Simulation summary

[PBEsol] FrSnBr₃ in Pm3̄m, #221, aluminum incorporated on the tin sublattice (AlSn), 12.5% Al: calculated gap between the highest occupied and lowest unoccupied levels = 0.000 eV
[HSE12s] fct CoPt, hafnium incorporated on the cobalt sublattice (HfCo), 1 in 16: DOS near EF (about ±0.4 eV) = 0.296 states/eV per atom, spin polarization P close to the Fermi level = -25.92 %, total spin magnetic moment of the cell = 38.58 μ_B, largest on-site spin moment = 2.594 μ_B
[PBEsol] VPd₂NiGe₂ in P4̄m2, #115, neutral antisite palladium on the vanadium sublattice (Pd_V), 24-atom cell, from the pure elements: energy of formation = -1.3 eV
[SevenNet-0 (machine-learned potential)] Ce3UB3C5 in Pmm2: formation enthalpy = -0.4 eV per atom
[PBEsol+DMFT] ZrTi3CrC5 in R3m, neutral Zr vacancy, 40-atom cell: maximum dynamically screened moment of a d shell in the paramagnetic state = 0.367 μ_B, largest instantaneous d-shell magnetic moment = 1.911 μ_B
[vdW-DF-C09] Sr2As in I4/mmm, Ge substituting for As, 1 in 10 (remark: doubtful: it includes the strain energy of another functional's geometry): substitutional energy = 1.1 eV
[r2SCANh] In2GaBP4 in Pm, neutral P vacancy (site 4 of 4), 32-atom cell: largest on-site spin moment = 0.108 μ_B
[HSE06] Mo₁₀B₄AsP in I422, #97: formation enthalpy = -0.4 eV per atom